DFT results

[DFT-HSE06] beta-Si3N4 (space group P63/m), substitutional carbon on the nitrogen site complexed with a hydrogen interstitial defect, charge -1, spin 1/2, on the N site with 3 Si at a mean 1.74 Å, about Cs symmetry, nucleus: N with 3 Si at 1.70 to 1.73 Å, 1.73 Å from the atom with the most spin (remark: this charge is never the stable one): N_p↑ − N_p↓ in the atom's PAW sphere = 0.025 electrons
[DFT-HSE06] α-quartz SiO2, substitutional carbon on the silicon site complexed with interstitial oxygen, charge +1, spin 1/2, about C1 symmetry, nucleus: O with 1 O at 1.33 Å, part of the defect and with the most spin: N_p↑ − N_p↓ in the atom's PAW sphere = 0.600 electrons
[DFT-HSE06] HfO2 (space group Pca21), vacancy of Hf next to a vacancy of O, charge -1, spin 1/2, on the O site with 3 Hf at a mean 2.10 Å, about C1 symmetry, nucleus: O with 3 Hf at 2.08 to 2.71 Å and 1 O at 2.22 Å, with the most spin (remark: this charge is never the stable one; the electron may be partly the host's own): N_p↑ − N_p↓ in the atom's PAW sphere = 0.581 electrons
[DFT-HSE06] alpha-Al2O3 (space group R-3c), C on O's site next to N on O's site, charge +1, spin 1, about C1 symmetry, nucleus: O with 4 Al at 1.84 to 2.00 Å, 2.74 Å from the atom with the most spin (remark: the ground state is unsure): N_p↑ − N_p↓ in the atom's PAW sphere = 0.026 electrons
[DFT-HSE06] monoclinic InGaZnO4 (space group P2/m), substitutional magnesium on the zinc site complexed with a fluorine interstitial defect, Ga and Zn ordered in rows, charge 0, spin 1/2, about C1 symmetry, nucleus: O with 1 Ga at 1.81 Å, 1 Zn at 2.08 Å and 1 Mg at 2.18 Å, with the most spin (remark: a lower, rearranged state exists): N_p↑ − N_p↓ in the atom's PAW sphere = 0.537 electrons
[DFT-HSE06] bixbyite In2O3 (space group Ia-3), N on O's site next to interstitial F, charge -1, spin 1/2, about C1 symmetry, nucleus: O with 4 In at 2.17 to 2.21 Å, 2.8 Å from the atom with the most spin (remark: a lower, rearranged state exists): N_p↑ − N_p↓ in the atom's PAW sphere = 0.031 electrons
[DFT-HSE06] beta-Ga2O3 (space group C2/m), substitutional carbon on the oxygen site complexed with an oxygen vacancy, charge +1, spin 1/2, on the O site with 3 Ga at a mean 1.91 Å and the O site with 4 Ga at a mean 2.01 Å, about Cs symmetry, nucleus: O with 3 Ga at 1.82 to 1.96 Å, 2.82 Å from the atom with the most spin, mean of 2 alike (remark: this charge is never the stable one): N_p↑ − N_p↓ in the atom's PAW sphere = 0.017 electrons
[DFT-HSE06] GaN, substitutional magnesium on the gallium site complexed with a gallium vacancy, charge -1, spin 3/2, about C1 symmetry, nucleus: N with 3 Ga at 1.93 Å, 3.51 Å from the atom with the most spin: N_p↑ − N_p↓ in the atom's PAW sphere = 0.516 electrons
[DFT-HSE06] HfZrO4 (space group Pc), Si on Hf's site, polar orthorhombic phase, Hf and Zr in alternate (001) planes, charge -1, spin 1/2, about C1 symmetry, nucleus: O with 1 Si at 1.70 Å, 1 Hf at 2.11 Å and 1 Zr at 2.26 Å, 1.7 Å from the atom with the most spin: N_p↑ − N_p↓ in the atom's PAW sphere = 0.033 electrons
[DFT-HSE06] ZnO, substitutional nitrogen on the oxygen site complexed with interstitial zinc, charge +2, spin 1/2, about C1 symmetry, nucleus: N with 5 Zn at 1.97 to 2.20 Å, part of the defect and with the most spin: N_p↑ − N_p↓ in the atom's PAW sphere = 0.476 electrons
[DFT-HSE06] AlN, nitrogen-on-aluminum antisite, charge -1, spin 1/2, about Cs symmetry, nucleus: N with 2 N at 1.45 Å, part of the defect and with the most spin: N_p↑ − N_p↓ in the atom's PAW sphere = 0.463 electrons
[DFT-HSE06] anatase TiO2, substitutional copper on the titanium site, charge +2, spin 5/2, about Cs symmetry, nucleus: O with 3 Ti at 1.91 to 2.03 Å, 3.88 Å from the atom with the most spin, mean of 2 alike (remark: a lower, rearranged state exists): N_p↑ − N_p↓ in the atom's PAW sphere = 0.045 electrons